Computed values

Crystal, Symmetry, System, Method, Volume [Å³/atom]
Ga2AlSb3, Cm, Imm2 order, PET-MAD-S 1.6+D3(BJ) (machine-learned potential), 29
SnSi5C6, Cm, -, GFN1-xTB (tight binding), 12
ordered Mg0.5Cd0.25Zn0.25O, #99, -, PBE, 11
CSi7, R3, -0.8% biaxial strain in the (0001) plane, PBEsol, 15